Computed values

With HSE03, we obtain for La6In2Au10Ag3Ga9 (space group C2) (close pair) (remark: doubtful: it includes the strain energy of another functional's geometry) a pair interaction energy E_int (negative values indicate attraction) of 0.149 eV.